Q: What does r2SCAN+rVV10//rev-vdW-DF2 give for the reaction Ru(acac)(CO)2* → Ru(acac)(CO)* + CO* on Al-terminated RuAl(100) (acac: acetylacetonate) (remark: the same calculation in rev-vdW-DF2 missed its lab check)?
A: The transition-state energy relative to the adsorbed reactant is 1.83 eV.

Q: What does PBE0-D3(BJ)//ωB97X-D3(BJ) give for the gas-phase ion-pair formation e⁻ + MnCp2 → MnCp⁺ + Cp⁻ + e⁻ (remark: not checked against measurements; a ground state's spin is unsure)?
A: The 0 K thermochemical limit for the reaction is 7.49 eV.

Q: What does r2SCAN on r2SCAN+rVV10 geometries give for a surface Si atom (bonded to 4 Ni, and to C of the adsorbate; 0.2 Å above the adsorbate-free surface's top heavy atom) beside reacted CF2 (split into CF (on Ni and Si) and F (on Si)) on bare NiSi(010), in the setting Pnma, whose b is the shortest axis (coverage 0.89 per nm²) (remark: the thin slab distorts; the surface is metastable, as it has a lower form; other products may be lower)?
A: The ground-state QTAIM charge of Si is 1.07 e and the final-state partial charge on Si from Bader analysis, including the charge of the core hole is 0.24 e.

Q: What does PBE0-D3(BJ)//ωB97X-D3(BJ) give for the electron-induced dipolar dissociation of gaseous SnFI into F⁻ and SnI⁺ (remark: not checked against measurements)?
A: The 0 K thermochemical limit for the reaction is 8.63 eV.

Task: estimate the DFT-HSE06 result for a silicon atom occupying a gallium lattice site paired with an indium-site vacancy (Si_Ga–V_In) in IGZO in P2/m, #10 (Ga and Zn ordered in rows, charge -1, spin 1/2, on the In site with 6 O at a mean 2.19 Å, about C1 symmetry, nucleus: In with 6 O at 2.09 to 2.25 Å, 2.24 Å from the atom with the most spin) (remark: the isotropic part lacks core polarization).
Answer: Fermi contact hyperfine parameter a of ¹¹⁵In -70.9 MHz and ¹¹⁵In anisotropic HF coupling A_aniso (A∥ = A_iso + 2A_aniso) -2.12 MHz

Q: What does RPBE//rev-vdW-DF2 give for the reaction CH3CHO* → CH2CHO* + H* on Cu(111)?
A: The saddle-point energy with respect to the gaseous reactant is 1.62 eV.

Task: estimate the HSE06 (partly with r2SCAN force constants) + T-matrix and Boltzmann transport result for a Mn dopant on a C site in 3C-SiC in No. 216 (charge state +1, 2 unpaired electrons, off-site Mn resembling a vacancy-interstitial pair, free-carrier scattering neglected, defect concentration 1 × 10²⁰ cm⁻³) (remark: the same calculation in r2SCAN missed its lab check on dopants that give free carriers; the defect's scattering is probably a little low; leaves out scattering by the defect's spin or reorientation; may not be converged in the phonon mesh; from a small supercell, whose images affect the defect strongly).
Answer: phonon thermal conductivity at 200 K 269 W/mK, phonon thermal conductivity at 400 K 151 W/mK and phonon thermal conductivity at 600 K 111 W/mK

Q: What does r2SCAN+rVV10 give for polar orthorhombic (Pca21) ZrO₂ with La on 6.25% of the cation sites and compensating vacancies on 1.56% of the O sites (zero external stress, random alloy modelled by one Zr₃₀La₂O₆₃ SQS) (remark: not checked against measurements)?
A: The bulk modulus (Voigt–Reuss–Hill average) is 196 GPa and the Hill shear modulus, GH is 97 GPa.

Q: What does scalar-relativistic CCSD(T) give for an isolated neutral Ni–Ni atom pair (spin treatment: unrestricted, state: lowest found) (remark: unlike r2SCAN's)?
A: The net number of unpaired electrons at 1.2 Å is 0.00 and the net number of unpaired electrons at 1.3 Å is 0.00.

Task: estimate the ωB97M-V/C-PCM//B3LYP-D4 with no outer waters result for the anation of [In(H₂O)₆]³⁺ by C₃H₆NO₂⁻ in aqueous medium to yield [In(C₃H₇NO₂)(OH)(H₂O)₄]²⁺ and H₂O (ligand, in any protonation state: β-alaninate) (remark: the same calculation in ωB97M-V/SMD missed its lab check).
Answer: log stability constant (log₁₀ K) at 25 °C 31.9

Task: estimate the r2SCAN with HSE06 band edges result for lithium at a substitutional site (Li_C) in carbon in Fd3̄m, #227 (remark: an unsure finite-size correction; the host's gap may be too narrow).
Answer: (-/2-) charge transition level above the VBM 3.44 eV, (-/2-) charge transition level below the CBM 1.86 eV, (2-/3-) charge transition level above the VBM 4.47 eV and (2-/3-) charge transition level below the CBM 0.83 eV

Task: estimate the binary-encounter-Bethe (BEB) theory on Hartree-Fock orbitals with an ωB97M-V threshold result for gaseous SiCl2(C2H4) (name: dichloro(ethylene)silicon) (remark: not checked against measurements).
Answer: total electron-impact ionization cross section Q_ion(10 eV) 0.0823 Å², total electron-impact ionization cross section Q_ion(12 eV) 0.446 Å², total electron-impact ionization cross section Q_ion(15 eV) 1.69 Å², total electron-impact ionization cross section Q_ion(20 eV) 4.92 Å², total electron-impact ionization cross section Q_ion(30 eV) 9.50 Å² and total electron-impact ionization cross section Q_ion(50 eV) 13.2 Å²